First-principles data

* L21 InTiNi2, cell and coordinates from the r²SCAN meta-GGA: PBEsol + Boltzmann transport with a constant relaxation time (remark: the same calculation in r2SCAN missed its lab check on Hall coefficients for a constant mean free path; the lattice has imaginary phonons at 295 K in one or more functionals; the mean Hall coefficient's sign depends on the scattering that is assumed) ordinary weak-field Hall coefficient at 295 K (negative if electron-like) 0.356 ×10⁻¹⁰ m³/C
* HgMg2 (space group Pnma, no. 62), r2SCAN cell and atomic positions, with c > a > b: PBEsol + Boltzmann transport with a constant mean free path (remark: the same calculation in r2SCAN missed its lab check; the mean Hall coefficient's sign depends on the scattering that is assumed) ordinary weak-field Hall coefficient at 295 K (negative if electron-like) (field along a) 0.320 ×10⁻¹⁰ m³/C, ordinary weak-field Hall coefficient at 295 K (negative if electron-like) (field along b) -2.25 ×10⁻¹⁰ m³/C, ordinary weak-field Hall coefficient at 295 K (negative if electron-like) (field along c) 0.577 ×10⁻¹⁰ m³/C, ordinary weak-field Hall coefficient at 295 K (negative if electron-like) (averaged over directions) -0.450 ×10⁻¹⁰ m³/C